Calculated properties

Within PET-OMat-S (machine-learned potential), ScZr4TiGe4 (space group P4/m) is found to have an elastic constant C44 of 92.01 GPa, a Poisson's ratio (Hill average) of 0.256, a longitudinal speed of sound in a polycrystal of 5.614 km/s, a transverse speed of sound in a polycrystal of 3.215 km/s and an elastic Debye temperature of 397.5 K.